Calculated properties

## BaIn2Ga in Amm2, (010) surface, 10.1 Å film
PBEsol results
remark: doubtful
electronic DOS in a window of about ±0.2 eV centered on the Fermi energy: 0.486 states/eV per atom

## Y3PdAl5 in P-62m, no. 189
HSE06 results
electronic DOS in a window of about ±0.2 eV centered on the Fermi energy: 0.243 states/eV per atom

## Rh2Cu5 in C2/c, no. 15, (100) slab, 11.4 Å film
HSE06 results
electronic DOS in a window of about ±0.2 eV centered on the Fermi energy: 0.426 states/eV per atom

## Y3Ag2Al in P4/mmm, no. 123
PBEsol results
electronic DOS in a window of about ±0.2 eV centered on the Fermi energy: 0.663 states/eV per atom

## YSc2PtGa3Ge2 in Amm2
PBEsol results
electronic DOS in a window of about ±0.2 eV centered on the Fermi energy: 0.464 states/eV per atom
G_H: 46.10 GPa
aggregate Young's modulus Y (VRH): 119.9 GPa
isotropic Poisson ratio (VRH): 0.301
aggregate compressional wave velocity V_P: 4.636 km s⁻¹
transverse sound velocity v_t of the polycrystalline aggregate: 2.475 km s⁻¹

## VMo in Fd-3m
mBEEF results
electronic DOS in a window of about ±0.2 eV centered on the Fermi energy: 0.809 states/eV per atom
avg. Fermi velocity v_F: 5.491 10⁵ m/s

## FeIr5 in Cm, no. 8, (010) slab, 4.1 Å film
LDA results
electronic DOS in a window of about ±0.2 eV centered on the Fermi energy: 1.514 states/eV per atom
spin polarization ratio near the Fermi energy: -0.48 %
highest spin magnetic moment among all atomic sites: 2.920 μ_B

## Zr3NbC2N2 in R-3m, no. 166
r²SCAN+SOC results
electronic DOS in a window of about ±0.2 eV centered on the Fermi energy: 0.307 states/eV per atom

## NbWMo3 in I4mm, no. 107
PBEsol results
electronic DOS in a window of about ±0.2 eV centered on the Fermi energy: 0.485 states/eV per atom
G_H: 120.8 GPa
aggregate Young's modulus Y (VRH): 315.1 GPa
second-order elastic constant C11: 478.7 GPa
second-order elastic constant C12: 164.3 GPa
second-order elastic constant C13: 164.6 GPa

## WIr3Co2 in C2/m, (110) surface, 10.1 Å film
r²SCAN results
electronic DOS in a window of about ±0.2 eV centered on the Fermi energy: 0.916 states/eV per atom
spin polarization ratio near the Fermi energy: -24.26 %
highest spin magnetic moment among all atomic sites: 2.164 μ_B

## D03 Ta3W in Fm-3m, (110) surface, 6.9 Å film
PBEsol results
electronic DOS in a window of about ±0.2 eV centered on the Fermi energy: 1.068 states/eV per atom

## Ca2PtAs2, (001) slab, about 10 Å thick (on the ordered crystal's own axes)
LDA results
electronic DOS in a window of about ±0.2 eV centered on the Fermi energy: 0.589 states/eV per atom